First-principles data

Formula & System & Theory & Remark & Result \\
\hline
ZrO$_{2}$($\bar{1}$11) (baddeleyite structure) covered by Ag(001) & - & r2SCAN+rVV10 with HSE06 band edges & - & electron Schottky barrier 1.21 eV \\
I4/mcm Ta2Ni(211) on P4mm BaTiO3(210) & - & r2SCAN+rVV10 & - & shortest interatomic distance across the interface 1.89 angstrom; potential step due to the interface dipole 1.32 eV \\
F-43m BN(100) on R-3 BaSnF6(10-10) & - & r2SCAN+rVV10 & - & work of separation 1.34 J/m2; shortest interatomic distance across the interface 1.36 angstrom; potential step due to the interface dipole 0.00 eV \\
Mo3Lu on amorphous SiO2 & - & r2SCAN with HSE06 band edges & a learned potential made the glass; doubtful & hole Schottky barrier 5.698 eV \\
monolayer ZrNCl on CoSi2(111) & - & r2SCAN+rVV10 with HSE06 band edges & this method failed a lab check: a barrier's change between two contacts, against spectra & electron Schottky barrier 0.42 eV; hole Schottky barrier 2.461 eV \\
I-42d CdSnP2(110) on F-43m ZnSe(110) & - & HSE06 & not checked against measurements & valence band offset (CdSnP$_{2}$ relative to ZnSe) 0.61 eV; conduction band offset (CdSnP$_{2}$ relative to ZnSe) -0.54 eV \\
interstitial oxygen at the interface of germanium grown on (001)-oriented Si$_{0.25}$Ge$_{0.75}$ & 1.59×10¹⁴ cm⁻² & HSE06 & the alloy is an ordered stand-in & segregation energy from bulk Si$_{0.25}$Ge$_{0.75}$ 0.02 eV; ΔE$_{seg}$ (bulk Ge → interface) -1.80 eV; partition energy ΔE (in Ge − in Si$_{0.25}$Ge$_{0.75}$) 1.83 eV; band offset shift (Ge − Si$_{0.25}$Ge$_{0.75}$) -0.06 eV \\
P4/nmm TmOI(001) on R-3m Ba3Nb2O8(01-12) & - & r2SCAN+rVV10 with HSE06 band edges & 4f levels left out & valence band offset (TmOI relative to Ba$_{3}$Nb$_{2}$O$_{8}$) 0.18 eV; conduction band offset (TmOI relative to Ba$_{3}$Nb$_{2}$O$_{8}$) -2.00 eV \\
delafossite PtCoO$_{2}$(01$\bar{1}$2)/trigonal Te(10$\bar{1}$0) Schottky contact & - & r2SCAN+rVV10 with HSE06 band edges & this method failed a lab check: a barrier's change between two metals on one substrate & electron Schottky barrier 0.44 eV; hole Schottky barrier -0.03 eV \\
cubic TiW(111) [bcc (111)]/InSe(0001) (P6$_{3}$/mmc) stack & - & r2SCAN+rVV10 & this method failed a lab check: work of separation & work of separation 2.63 J/m2 \\
Nb$_{2}$O$_{5}$(100) (B-type pentoxide type) covered by Bi(0001) & - & r2SCAN+rVV10 & this method failed a lab check: a work of adhesion's change between two substrates & work of separation 0.34 J/m2; work of adhesion W$_{ad}$ (at most 2γ_metal) 0.34 J/m2; Young contact angle θ$_{Y}$ 84 degrees \\
PtSi on CdSe(0001) & - & r2SCAN & - & specific interface energy γ$_{i}$ 0.69 J/m2 \\